Calculated properties

formula & space group & case & functional & remark & electron effective mass [m_e] & experimental value \\
\hline
A-type Y2O3 & P-3m1 & - & RPBE & - & 0.81 & - \\
cubic KZnF3 & - & - & LDA & - & 0.44 & - \\
BeSO4 & I-4 & - & PBEsol & - & 0.61 & - \\
β-cristobalite SiO2 & I-42d & +2% uniaxial strain along [001], other dimensions held & PBEsol & - & 0.55 & SiO2 (amorphous): electron mass = 0.5 m_e (film, tunnelling effective mass, thermally grown thin oxide, Fowler-Nordheim tunnelling) \\
zinc-blende CdS & F-43m & -2.4% biaxial strain in the (001) plane & revTPSS & - & 0.13 & unstrained CdS (wurtzite, zincblende): electron mass = 0.21 m_e (300 K) \\
Sc2InAlN4 & R-3m & - & PBEsol & - & 0.53 & - \\
ordered Ge0.5Si0.5C & P-4m2 & - & PBEsol & - & 0.30 & - \\
ZrNiGe half-Heusler & - & - & PBEsol & - & 0.64 & - \\
zinc-blende InP & F-43m & -2.25% uniaxial strain along [001], other dimensions held & PBE+D3 & - & 0.06 & unstrained InP (cubic, F-43m): electron mass = 0.08 m_e \\
3C-SiC & - & +1.8% shear strain between [001] and [110] & GFN1-xTB (tight binding) & doubtful & 0.43 & unstrained SiC (zincblende, F-43m): electron mass = 0.31 m_e \\
antifluorite Li2O & - & +2% biaxial strain in the (001) plane, other dimensions held & mBJ & - & 0.79 & - \\
CsCl-type CsI & Pm-3m & - & r2SCAN & - & 0.30 & electron mass = 0.96 m_e (CsCl type, polaron mass) \\